{"formula": "GaN", "case": "Zn-Zn pair (ZnGa–ZnGa), charge -1, spin 1/2, about Cs symmetry, nucleus: Ga with 4 N at 1.93 to 1.95 Å, 1.93 Å from the atom with the most spin", "xc": "DD-PBE0 on HSE06 geometries", "remark": "the isotropic part lacks core polarization", "isotropic hyperfine parameter a(⁶⁹Ga) [MHz]": -77.3, "b(⁶⁹Ga) (axial hf term, A∥ = a + 2b) [MHz]": -1.73}